crystal; case; theory; remark; C_Q(¹⁷O) [MHz]
low-density amorphous InGaZnO₄ (4.75 g/cm³); "O atom (bonded to 1 In, 1 Ga and 2 Zn; 3.35 Å from the defect) at an O vacancy (charge 0; the missing O was bonded to 2 In and 1 Zn; nearest metals In at 1.8 Å, Zn at 2.2 Å, In at 2.5 Å, Ga at 3.3 Å and In at 3.6 Å)"; LAK on r2SCAN geometries; "such values missed their lab check; a learned potential made the glass; includes a lasting rearrangement of the glass"; 2.09